DFT results

Q: What does HSE06-D3(BJ)//r²SCAN+rVV10 give for the reaction [C4H11O2Si]* + Ru(tmm)(CO)3 → [C4H11O2Si]Ru(tmm)(CO)2* + CO (Ru(tmm)(CO)3 = tricarbonyl(trimethylenemethane)ruthenium) at a full inhibitor layer of butyltrihydroxysilane (bound by Si(nBu)(OH)3 + H* → SiC4H11O2* + H2O; 2.8 per nm²) on amorphous SiO2 film surface with an areal OH density of 4.1/nm² (supercell area of 1.45 nm²) (remark: not checked against measurements; an unconfirmed saddle; one patch of a glass that a learned potential made; the slab has a lower form)?
A: The transition-state energy (relative to the separated reactants) is 1.06 eV and the activation barrier (from the adsorbed state) is 1.73 eV.

Task: estimate the optB88-vdW//r²SCAN+rVV10 result for the reaction Hf(NMe2)4 → Hf(NMe2)3* + NMe2* (Hf(NMe2)4 = tetrakis(dimethylamido)hafnium) at a full inhibitor layer of butanal (bound by butanal → C4H7O* + ½ H2; 3.8 per nm²), less one molecule per cell, on bare (0001) face of ruthenium (supercell area of 1.57 nm²) (remark: not checked against measurements; a higher saddle may lie on the way; the inhibitors move aside, over an unknown barrier).
Answer: transition-state energy (relative to the separated reactants) -1.16 eV, activation barrier (from the adsorbed state) -0.28 eV and shift of the transition-state energy by the inhibitor (inhibited less uninhibited surface, each at its best site) 1.40 eV

Task: estimate the rev-vdW-DF2//r²SCAN+rVV10 result for the etch step (*N)ZrF3 + HF(g) → *NH + ZrF4(g) (HF breaking the last Zr-N back bond; once the site has reacted with 2 HF; Zr in place of the reacting Si atom; the site also has a dative bond to *NH2) on β-Si3N4(0001) with NH2 and NH coverages of 6.0 and 6.0 nm⁻² (in-plane cell area of 1.50 nm²) (remark: r2SCAN+rVV10 missed its lab check on barriers).
Answer: transition-state energy (relative to the separated reactants) 0.27 eV, reverse barrier (from the adsorbed products) 1.72 eV and overall barrier (largest rise from any state to a later one, desorption included) 1.62 eV

Q: What does optB88-vdW//r²SCAN+rVV10 give for the reaction Mo(NtBu)2(NMe2)2 → Mo(NtBu)2(NMe2)* + NMe2* (Mo(NtBu)2(NMe2)2 = bis(tert-butylimido)bis(dimethylamido)molybdenum) at a full inhibitor layer of 3-hexyne (bound by hexyne → C6H9* + ½ H2; 3.4 per nm²), less one molecule per cell, on bare W(110) (1.48 nm² cell) (remark: not checked against measurements; a higher saddle may lie on the way; the inhibitors move aside, over an unknown barrier)?
A: The transition-state energy (relative to the separated reactants) is 2.88 eV, the activation barrier (from the adsorbed state) is 4.03 eV and the shift of the transition-state energy by the inhibitor (inhibited less uninhibited surface, each at its best site) is 7.67 eV.

Task: estimate the rev-vdW-DF2//r²SCAN+rVV10 result for the reaction O-H* + HfCpCl3 → O-HfCl3* + CpH (HfCpCl3 = trichloro(cyclopentadienyl)hafnium) at a full inhibitor layer of bis(dimethylamino)dimethylsilane (bound by SiMe2(NMe2)2 + H* → SiC4H12N* + C2H7N; 1.7 per nm²) on amorphous HfO2 with 6.7 OH per nm² (1.19 nm² cell) (remark: not checked against measurements; one patch of a glass that a learned potential made).
Answer: transition-state energy (relative to the separated reactants) 0.93 eV, activation barrier (from the adsorbed state) 1.42 eV, shift of the transition-state energy by the inhibitor (inhibited less uninhibited surface, each at its best site) 1.84 eV, reaction energy (from the separated reactants to the adsorbed products) -0.58 eV and reaction energy (from the separated reactants to the separated products) -0.09 eV

Task: estimate the rev-vdW-DF2//r²SCAN+rVV10 result for the reaction MoOF4 → MoOF3* + F* at a full inhibitor layer of aniline (bound by aniline + OH* → C6H6N* + H2O; 4.5 per nm²) on amorphous Al2O3 film surface with an areal OH density of 7.2/nm² (supercell area of 1.11 nm²) (remark: not checked against measurements; from a constrained structure, not a true saddle; one patch of a glass that a learned potential made; the slab has a lower form; the top may be a constrained point on the way into the layer).
Answer: transition-state energy (relative to the separated reactants) 0.89 eV and shift of the transition-state energy by the inhibitor (inhibited less uninhibited surface, each at its best site) 1.33 eV